compound  case  functional  remark  core-level C 1s binding-energy shift (relative to C bonded to H, 2 C and Hf in gaseous Hf(MeCp)2Me(OMe), 1.41, 1.42 and 2.53 Å from its heavy neighbours) [eV]  initial-state part of the C 1s shift (relative to C bonded to H, 2 C and Hf in gaseous Hf(MeCp)2Me(OMe), 1.41, 1.42 and 2.53 Å from its heavy neighbours) [eV]  final-state (screening) part of the C 1s shift (relative to C bonded to H, 2 C and Hf in gaseous Hf(MeCp)2Me(OMe), 1.41, 1.42 and 2.53 Å from its heavy neighbours) [eV]
SiO2 (amorphous, dried, strained and exposed Si, free OH: 1.4/nm²)  C atom (bonded to H, 2 C and Hf; one of 8 alike) of intact adsorbed Hf(MeCp)2Me(OMe), adsorption density 0.69 nm⁻²  r²SCAN ΔSCF on r²SCAN+rVV10 geometries  not checked against measurements; one small patch, and a learned potential made the glass; the surface is metastable, as it has a lower form  -0.08  0.63  -0.71